[LAK with a full core hole on r2SCAN geometries] low-density amorphous structure of InGaZnO4 at 4.75 grams per cubic centimetre, O atom (neighbours In at 2.06 Å (which has 4 O), In at 2.16 Å (5 O), Zn at 2.16 Å (4 O), In at 2.34 Å (6 O); 2.42 Å from the defect) at an O vacancy (charge +2; the missing O was bonded to 2 In and 2 Zn; nearest metals Zn at 1.9 Å, Zn at 2.3 Å, In at 2.3 Å, In at 3.0 Å and Zn at 3.3 Å) (remark: such values missed their lab check; a learned potential made the glass; the structure isn't a minimum in HSE06; includes a lasting rearrangement of the glass): O K-edge onset energy relative to that of the same atom in the defect-free cell = -0.40 eV, shift in the center of gravity of the O K-edge absorption relative to the same atom without the defect = -0.39 eV